Calculated properties

DFT-LDA run on Cu2InSeS2 (Cc), (010) surface, 11.6 Å film finished: work function = 5.62 eV
GGA-PBEsol run on Y2Cu2Ga (Cmmm, no. 65), (110)-oriented surface, 7.7 Å slab finished: work function = 3.04 eV
MS0 run on Ta2VFe (Fm-3m, no. 225), (110)-oriented surface, 6.5 Å slab finished: work function = 4.63 eV
HSE run on Sc2Co2Si (C2/c, no. 15), (100)-oriented surface, 12.7 Å slab finished: work function = 3.66 eV
r²SCAN run on VCu2 (I4/mmm, no. 139), (100)-oriented surface, 8.8 Å slab finished: work function = 4.31 eV
r²SCAN run on Sc2NiGa, (110) film, about 9 Å thick (on the ordered crystal's own axes), with Co for the outermost Ni finished: work function = 3.76 eV
rVV10 run on TiMoSe4 (Cm, no. 8), freestanding sheet, 1-layer slab finished: work function = 5.71 eV
GGA-PBEsol run on RhCo2Al3 (P4/mmm, no. 123), (110)-oriented surface, 6.1 Å slab finished: work function = 4.90 eV